Simulation summary

| compound | space group | system | theory | remark | result |
|---|---|---|---|---|---|
| GaCl3 | - | sheet | SevenNet-0+D3(BJ) (machine-learned potential) | - | lowest optical phonon frequency at Γ (imaginary shown as negative) 85.41 cm-1 |
| orthorhombic SiS2 | Ibam | - | PBEsol0 | - | theoretical direct band gap 4.820 eV |
| wurtzite HgS | P63mc | - | r2SCAN | doubtful | nearest-neighbor distance averaged over all atoms 2.569 angstrom |
| RbWN2F | P4/mmm | - | PBE | - | cell volume per atom 14.0 A^3/atom |
| Suzuki-type Na6MnCl8 | - | - | PBE+U | - | maximum atom-resolved spin moment 4.653 μB |
| GaAl6PAs6 | Imm2 | +1.5% shear strain between [010] and [100] | PET-OMat-S+D3(BJ) (machine-learned potential) | - | E_strained − E_unstrained 0.493 meV/atom; stress in shear 0.434 GPa |
| HfTeF2 | P4/mmm | (001) biaxial strain, ε = +2% | PBEsol | - | lattice parameter c 5.463 angstrom; density 5.969 g cm⁻³; nearest-neighbor distance averaged over all atoms 2.253 angstrom; out-of-plane strain ε⊥ for the (001) orientation -0.176 % |
| Ti3Mn3InSb | Amm2 | +2.4% (001) biaxial strain, out-of-plane dimension fixed | optB88-vdW | doubtful | density of states N(E) averaged over approximately EF ± 0.2 eV 0.869 states/eV per atom; spin polarization near the Fermi level -18.73 %; maximum atom-resolved spin moment 2.580 μB |
| Ir2Cu | I4/mcm | +2% biaxial strain in the (001) plane | PBEsol | - | out-of-plane strain ε⊥ for the (001) orientation -1.818 % |
| Cd4SSeTe2 | Pm | under an applied pressure of 1.5 GPa | HSE06 | - | theoretical E_gap 1.02 eV |
| Li3AgCl3Br | I4mm | [110] axis strained uniaxially by +2% | PBE | - | E_strained − E_unstrained 0.828 meV/atom; longitudinal stress in uniaxial tension (+) or compression (−) 0.615 GPa |
| rock-salt neodymium monosulfide | - | +2.4% strain along the [001] axis, no transverse cell relaxation | PBE | - | nearest-neighbor distance averaged over all atoms 2.892 angstrom; min. Nd–1NN distance 2.892 angstrom; largest Nd–ligand distance in the first coordination shell 2.961 angstrom |